DFT results

TlGa3O6 (space group Pna21) (carriers: electrons) was studied in HSE06 with spin-orbit coupling where it matters, at 300 K, where its electron density-of-states effective mass (HSE06) equals 0.24 m₀.
H2InO4Tl (space group Pm, monoclinic) was studied in HSE06 with spin-orbit coupling where it matters, at 300 K, where its electron density-of-states effective mass (HSE06) equals 0.24 m₀.